Compound & Space group & System & Functional & Remark & Result \\
\hline
ordered zinc-blende Si0.5Ge0.5 & - & interstitial Pd (Pd_i) diffusion, net charge 0 & r2SCAN meta-GGA & - & 3D migration barrier 0.32 eV \\
polar orthorhombic hafnia & - & interstitial Br (Br_i) diffusion, singly positive & RPA+ on HSE06's orbitals & this method missed its lab check & Em along [1 0 0] 1.27 eV \\
zinc-blende boron nitride & - & interstitial Sn (Sn_i) diffusion, doubly positive & HSE06 hybrid DFT & this method missed its lab check & 3D migration barrier 7.04 eV \\
Pb3 Sn1 Te4 & Pm-3m & Te vacancy migration, ion charge: -2, path: the easiest & r2SCAN+rVV10 on a learned potential's paths & - & migration energy barrier 1.08 eV \\
orthorhombic disilicon dinitride oxide & - & interstitial Pt (Pt_i) diffusion, net charge 0 & r2SCAN meta-GGA & - & Em along [0 0 1] 0.77 eV; upper limit of the migration energy within the (1 0 0) plane 3.48 eV \\
diamond-cubic carbon & - & migration of the Al_C–Vac_C pair, doubly negative, unpaired electrons: 1 & r2SCAN meta-GGA & The r2SCAN search in the smaller supercell gave a path whose top lies 0.2 eV above this path's highest saddle in that same cell & 3D migration barrier 7.24 eV; energy at the top of the highest solute-atom jump 7.24 eV \\
zinc-blende ZnS & - & interstitial As (As_i) diffusion, singly positive & HSE06 hybrid DFT & this method missed its lab check & 3D migration barrier 0.82 eV \\
SiC & P63mc & Pt migration by the interstitial mechanism, 4H, charge 0 & HSE06 hybrid DFT & - & barrier to migration along the (0 0 1) plane 0.85 eV \\
bulk 2H-tungsten diselenide & - & interstitial N (N_i) diffusion, singly negative & r2SCAN meta-GGA & - & barrier to migration along the (0 0 1) plane 2.58 eV; upper bound on the 3D migration barrier 3.97 eV \\
BeO & P63mc & F migration by the interstitial mechanism, wurtzite, charge +1 & HSE06 hybrid DFT & At the highest saddle the closed shell isn't the lowest electronic state & 3D migration barrier 2.86 eV \\
M'-lutetium tantalate & - & Lu vacancy migration, ion charge: 3, path: the easiest & HSE06 on a learned potential's paths & - & migration energy barrier 2.54 eV \\
RbLiMo3O10 & Pnma & Li migration by the interstitial mechanism, charge: 1, path: the easiest & HSE06 on a learned potential's paths & - & migration energy barrier 0.50 eV \\
calcium azide & Fddd & Ca vacancy migration, ion charge: 2, path: the easiest & HSE06 on a learned potential's paths & - & migration energy barrier 1.95 eV \\
gallium(III) phosphide & - & interstitial W (W_i) diffusion, net charge 0 & HSE06 hybrid DFT & If the spin changes on the way, to 2 unpaired electrons, the barrier in r2SCAN in the smaller cell could be as low as 2.00 eV; If the spin changes on the way, to 4 unpaired electrons, the barrier in r2SCAN could be as low as 1.76 eV; If the spin changes on the way, to 4 unpaired electrons, the barrier in HSE06 could be as low as 1.84 eV & 3D migration barrier 2.35 eV \\
Ga2O3 & C2/m & B migration by the interstitial mechanism, β-phase, charge +3 & HSE06 hybrid DFT & - & Em along [0 1 0] 1.14 eV \\
zinc(II) selenide & - & interstitial Mn (Mn_i) diffusion, doubly positive, unpaired electrons: 5 & RPA+ on r2SCAN's orbitals & this method missed its lab check & 3D migration barrier 0.75 eV \\